crystal  system  method  remark  result
H-terminated AlN(0001)-(2×2) with N adatoms  reaction GaH(g) → GaH* (adsorption of a growth species), 1.00 nm² simulation cell  rev-vdW-DF2//r²SCAN+rVV10  not checked against measurements; a bond of the slab itself opens  energy of adsorption (negative when energetically favourable) -1.67 eV
adatom of silicon on the RuAl(100) surface terminated by aluminum atoms  Si coverage 1.4 atoms/nm², lowest-energy site  r²SCAN+rVV10 on rescaled rev-vdW-DF2 geometries  the same calculation in rev-vdW-DF2 missed its lab check on pure metals  adsorption energy (Si taken from solid Si, negative if exothermic) 0.21 eV
adsorbed AlCl3 on 4H-SiC(000-1):H with every surface C site bearing one H  non-dissociative adsorption, θ = 1.02 nm⁻²  HSE06-D3//r²SCAN+rVV10  not checked against measurements  binding energy relative to ½ Al2Cl6 (negative = more stable than ½ Al2Cl6) 0.05 eV
Me2AlCl on silicon(100)-(2×1) with one Br atom on each dimer atom  non-dissociative adsorption, θ = 0.85 nm⁻²  r²SCAN+rVV10  not checked against measurements; at best metastable, as a reacted form is lower in r2SCAN+rVV10  Ead with ½ E([AlMe2Cl]2) as the gas-phase reference 0.26 eV
clean GaP(001)-2×4 with mixed dimers  reaction As4(g) → As4* (adsorption of a growth species), 2.36 nm² cell  RPBE//r²SCAN+rVV10  not checked against measurements  adsorption energy (negative if bound) 0.08 eV
BH3 on amorphous SiO2 with 4.1 OH/nm²  non-dissociative adsorption, θ = 0.69 nm⁻²  rev-vdW-DF2//r²SCAN+rVV10  the same calculation in r2SCAN+rVV10 missed its lab check; one small patch, and a learned potential made the glass; the surface is metastable, as it has a lower form; at best metastable, as a reacted form is lower in r2SCAN+rVV10  binding energy relative to ½ B2H6 (negative = more stable than ½ B2H6) 0.08 eV
atomic H on the Pt(111) surface  2.1 H atoms/nm², most stable site  BEEF-vdW on rescaled rev-vdW-DF2 geometries  the same calculation in rev-vdW-DF2 missed its lab check on pure metals  adsorption energy of H relative to ½ H2(g) (negative = exothermic) -0.31 eV
BH3 adsorbed on bare anatase TiO2(101)  coverage 0.86 per nm², intact  r²SCAN+rVV10  not checked against measurements  binding energy relative to ½ B2H6 (negative = more stable than ½ B2H6) -0.50 eV
AlCl3 on the bare p(2×2)-reconstructed Ge(100) surface with buckled dimers  non-dissociative adsorption, θ = 0.78 nm⁻²  ωB97M-V//r²SCAN+rVV10  the same calculation in r2SCAN+rVV10 missed its lab check  binding energy relative to ½ Al2Cl6 (negative = more stable than ½ Al2Cl6) -1.19 eV
single H2O molecule on freestanding graphene with a pore formed by removing one six-carbon ring and substituting O for the 6 edge atoms  -  rev-vdW-DF2 on r²SCAN+rVV10 geometries  r2SCAN+rVV10 missed its lab check on the few such cases measured  physical adsorption energy (negative = energetically favorable) -0.280 eV
Si_ad on the (100) face of Rh  Si coverage 1.7 atoms/nm², lowest-energy site  RPBE on rescaled rev-vdW-DF2 geometries  the same calculation in rev-vdW-DF2 missed its lab check on pure metals  adsorption energy (Si taken from solid Si, negative if exothermic) -1.88 eV
defect-free freestanding 1H-MoS2 monolayer with one He atom on it  -  rev-vdW-DF2 on r²SCAN+rVV10 geometries  r2SCAN+rVV10 missed its lab check on the few such cases measured  physical adsorption energy (negative = energetically favorable) -0.016 eV
AlCl3 adsorbed on GaN(10-10), with one F on each top Ga and one H on each top N  non-dissociative adsorption, θ = 1.01 nm⁻²  r²SCAN+rVV10  not checked against measurements; at best metastable, as a reacted form is lower in r2SCAN+rVV10  binding energy relative to ½ Al2Cl6 (negative = more stable than ½ Al2Cl6) -0.96 eV
free-standing monolayer h-BN with one H-functionalized pore (six-atom ring vacancy, one H at each of the 6 rim sites) and a single O2 molecule on the sheet  -  HSE06-D3(BJ) on r²SCAN+rVV10 geometries  r2SCAN+rVV10 missed its lab check on the few such cases measured; the molecule can also react with the sheet  physical adsorption energy (negative = energetically favorable) -0.071 eV
Si_ad on the (10-10) face of Ru  Si coverage 1.4 atoms/nm², lowest-energy site  BEEF-vdW on rescaled rev-vdW-DF2 geometries  the same calculation in rev-vdW-DF2 missed its lab check on pure metals  adsorption energy (Si taken from solid Si, negative if exothermic) -1.37 eV
atomic C on the Al/Co-terminated CoAl(110) surface  1.5 C atoms/nm², most stable site  r²SCAN+rVV10 on rescaled rev-vdW-DF2 geometries  the same calculation in rev-vdW-DF2 missed its lab check on pure metals; the slab may have a lower magnetic state  adsorption energy of carbon with respect to gaseous CH4 less 2 H2 (negative values are exothermic) 1.76 eV